Calculated properties

| Crystal | Space group | Method | Formation energy [eV/atom] |
|---|---|---|---|
| monoclinic Pb₂CdSnSe₄ | P2/m, monoclinic | PBEsol | -0.49 |
| trigonal Ti₂AgAl₃ | P3m1, trigonal | PBEsol | -0.11 |